Calculated properties

dissociation of an isolated ZrCl2 molecule into ZrCl and Cl⁻ upon capture of a free electron / B2GP-PLYP-D3(BJ)//ωB97X-D3(BJ) (remark: not checked against measurements; a ground state's spin is unsure) / thermodynamic threshold (T = 0 K) 1.94 eV
a-InGaZnO4 surface, OH coverage 6.9 nm⁻², reaction O-H* + O-MoO2Cl* → (O)2MoO2* + HCl (later ligand exchange; following O-H* + MoO2Cl2 → O-MoO2Cl* + HCl; the grafted Mo is bonded to one O and one OH of the surface), 1.16 nm² simulation cell / r2SCAN+rVV10 (remark: one patch of a glass that a learned potential made) / net Bader charge of the reacting O atom at the saddle point -1.25 e / net Bader charge of the reacting H atom at the saddle point 0.60 e / net Bader charge of the reacting Mo atom at the saddle point 2.67 e / net Bader charge of the reacting Cl atom at the saddle point -0.70 e
amorphous In-Ga-Zn oxide (In:Ga:Zn = 1:3:2), O atom (bonded to 2 Ga and 1 Zn; 2.96 Å from the defect) at an O vacancy holding one H (charge +1; as H on metal; the missing O was bonded to 1 Ga and 3 Zn; nearest metals Ga at 1.7 Å, Zn at 2.1 Å, Zn at 2.1 Å, Zn at 2.3 Å and Ga at 3.0 Å) / DFT (r2SCAN) (remark: not checked against measurements; a learned potential made the glass; without the cell's charged background, about 0.2 eV higher per unit of positive charge; with the core hole its sign may differ) / initial-state O 1s binding energy relative to the average for oxygen in the defect-free film 0.41 eV / initial-state contribution to the O 1s binding energy shift, referenced to the same atom with no defect present 0.32 eV
gaseous MnBr, name: manganese monobromide / binary-encounter-Bethe (BEB) theory on Hartree-Fock orbitals with an ωB97M-V threshold (remark: not checked against measurements; Hartree-Fock's electronic state may differ from DFT's) / total electron-impact ionization cross section at the peak 8.17 Å² / electron energy E_max at peak ionization cross section 56 eV
gas-phase dissociative electron attachment e⁻ + EtSH → CH3CHSH + H⁻, parent molecule: ethanethiol / ωB97M-V//ωB97X-D3(BJ) (remark: not checked against measurements) / thermodynamic threshold (T = 0 K) 3.19 eV
atomic H adsorbed on Ru(0001) precovered with 1.9 chd per nm², 1.59 nm² cell, chd: 1,3-cyclohexadiene / RPBE//rev-vdW-DF2 (remark: the same calculation in rev-vdW-DF2 missed its lab check on clean surfaces; the clean surface's cell may differ in width) / adsorption energy relative to that on the clean surface (positive = destabilized) -0.04 eV
gallium monoarsenide (GaAs) (F-43m), As-site S impurity at the Lomer edge dislocation with Ga core, Burgers vector 1/2⟨110⟩, line along ⟨110⟩, glide plane (001), core structure: 5/7 ring, one defect per 16.0 Å of line / DFT (r2SCAN) (remark: the crystal between the cell's cores is strongly sheared) / distance between sulfur and its closest atom in the bulk, charge +1 2.49 Å / Löwdin charge of S in the bulk, charge state +1 -0.10 e
dissociative electron attachment to gas-phase IrOCl2 yielding IrOCl⁻ + Cl / PBE0-D3(BJ)//ωB97X-D3(BJ) (remark: not checked against measurements; a ground state's spin is unsure) / thermodynamic threshold (T = 0 K) 0.52 eV